Computed values

cubic tetranickel nitride (Ni4N) (P-43m) (-1% biaxial strain in the (001) plane) was studied in DFT (PBE), where its mean density of states in a window of roughly ±0.2 eV centred on EF equals 0.926 states/eV per atom, its E(ε) − E(0) equals 0.193 meV atom⁻¹ and its mean biaxial stress (tension positive) equals -0.291 GPa.